AlB2 [P6/mmm] (uniaxially strained by -1% along [0001]) was studied in r²SCAN, where its volume equals 8.3 Å³/atom. Within MACE-MPA-0 (machine-learned potential), In3AlSbP3 [Pmm2] is found to have a volume of 27.1 Å³/atom. MoSiGe [P3212] (at 3 GPa) was studied in r²SCAN, where its volume equals 13.9 Å³/atom. CaYSe2 [R-3m] was studied in SevenNet-l3i5 (machine-learned potential), where its volume equals 25.1 Å³/atom. TaNbCo6Al4 [I4/mmm] (ε_biax = -1.5% in the (001) plane) was studied in MACE-MPA-0 (machine-learned potential), where its volume equals 12.4 Å³/atom. CoNiZnGa [I-4m2] was studied in HSE12s, where its volume equals 11.6 Å³/atom. Zr3AlC2 MAX phase was studied in HISS, where its volume equals 15.8 Å³/atom. Ga3AlP4 [P-4m2] (ε_biax = +1.5% in the (001) plane) was studied in SevenNet-0 (machine-learned potential), where its volume equals 21.1 Å³/atom.